* Zn<sub>2</sub>ZrON<sub>2</sub> in P6<sub>3</sub>mc, No. 186: HSE06 hybrid DFT atomic volume 12.2 Å^3/atom